Q: What does HSE06 give for rhombohedral Cd1 Mg1 O6 Sn2 (R3, #146)?
A: The volume is 12 Å³ per atom.

Task: estimate the r2SCAN+rVV10 result for orthorhombic Al1 Li2 S4 Tl1 (Pmn21, #31).
Answer: volume 21 Å³ per atom

Q: What does r2SCAN+rVV10 give for BaSnTeS (P4mm)?
A: The volume is 34 Å³ per atom.

Task: estimate the r²SCAN result for tetragonal Al1 Ni2 Zn2 (I4/mmm, #139).
Answer: volume 12 Å³ per atom

Q: What does r2SCAN+rVV10 give for monoclinic zinc phosphorus triselenide (C2/m, #12)?
A: The volume is 23 Å³ per atom.

Q: What does r²SCAN give for perovskite CaPdH3?
A: The volume is 10 Å³ per atom.

Q: What does r²SCAN give for Li2Hg3 (P4/mbm)?
A: The volume is 20 Å³ per atom.

Task: estimate the r2SCAN+rVV10 result for trigonal B1 Pt2 (P-3m1, #164).
Answer: volume 13 Å³ per atom

Q: What does r²SCAN give for tetragonal Be3 Cu2 Ru1 (P4/mmm, #123)?
A: The volume is 10 Å³ per atom.

Task: estimate the r²SCAN result for Li4(BH4)Cl3 (Cmc21).
Answer: volume 14 Å³ per atom

Task: estimate the r²SCAN result for cubic Sb1 Tc1 W1 (F-43m, #216).
Answer: volume 19 Å³ per atom

Task: estimate the r2SCAN+rVV10 result for monoclinic S1 Se2 Zr1 (P21/m, #11).
Answer: volume 23 Å³ per atom

Q: What does r²SCAN give for rhombohedral Ag3 Cs1 Rb2 Sb2 (R3m, #160)?
A: The volume is 36 Å³ per atom.

Task: estimate the r²SCAN result for trigonal Ca1 Ge2 S2 (P-3m1, #164).
Answer: volume 24 Å³ per atom

Task: estimate the r²SCAN result for monoclinic K2 O9 Ta2 W1 (Cm, #8) (treated as non-magnetic).
Answer: volume 13 Å³ per atom

Task: estimate the r²SCAN result for trigonal Ag1 Al1 Be3 S5 (P31m, #157).
Answer: volume 16 Å³ per atom